First-principles data

lithium hexafluoromolybdate(IV) (P4_2/mnm), on the lattice of Li2CrF6 by DFT-PBEsol => net magnetization 0.2 μB/atom
B5AlN6 (P3m1) by DFT-PBEsol => single-crystal elastic constant C33 919.3 GPa, single-crystal elastic constant C44 185.3 GPa, Voigt-Reuss-Hill Poisson ratio ν_VRH 0.188, estimated Vickers hardness (empirical correlation) 39.41 GPa, polycrystalline longitudinal sound velocity 14.01 km s⁻¹, S-wave velocity of the polycrystalline material 8.684 km s⁻¹
Co3Cu3Sn2 (Pmm2), -0.75% uniaxial strain along [010] by MACE-MPA-0 (machine-learned potential) => mean atomic volume 13 Å³/atom
AgSn3 (Pm-3m) by PBE+D3 (remark: doubtful: the k-mesh, or the interpolation on it, may be too coarse) => average DOS within approximately ±0.2 eV of the Fermi level 0.365 states/eV per atom, Fermi-surface average of v_F 8.633 10⁵ m/s
La2Pd2ZnSn (Pc) by DFT (r2SCAN) => formation energy per atom -0.8 eV per atom
Ag2In (Cm), -2.4% biaxial strain in the (001) plane by DFT (LDA) => average DOS within approximately ±0.2 eV of the Fermi level 0.260 states/eV per atom, strain-induced change in total energy 8.881 meV per atom, mean biaxial stress (tension positive) -3.387 GPa
HfTiSe4 (I41/amd) by DFT-PBEsol => directional harmonic mean hole mass ⟨1/m_h*⟩⁻¹ 0.797 m0
CrSSe, sheet by MS2 (remark: doubtful) => E_vac − E_F 6.0 eV
dicalcium silicate (P6_3mc) by SevenNet-0 (machine-learned potential) => formation energy per atom -2.9 eV per atom; vs experiment: Ca2SiO4 (phase not stated): formation enthalpy -538 kcal/mol (298 K)
BaZrTe3 (Pnma) by DFT-PBEsol (remark: without LO-TO splitting) => maximum zone-center phonon frequency (no LO-TO splitting) 204 cm^-1
Au2PbP2 (Cmcm), -1.5% biaxial strain in the (010) plane by DFT-PBE => computed E_gap 0.0 eV
Al4Te2SeS (P3m1) by PBE+D3(BJ) => formation energy per atom -0.5 eV per atom
scandium niobate (P-4m2) by revPBE (remark: doubtful) => average electron effective mass 0.64 m0
KSn2 (Fd-3m) by DFT-PBE (remark: doubtful) => average DOS within approximately ±0.2 eV of the Fermi level 0.957 states/eV per atom
InGaPAs (Pm), +2.4% biaxial strain in the (100) plane by DFT (LDA) => mean atomic volume 24 Å³/atom
In4SbAlN6 (P3m1), on the lattice of In4GaAlN6 by DFT (r2SCAN) => average DOS within approximately ±0.4 eV of the Fermi level 0.151 states/eV per atom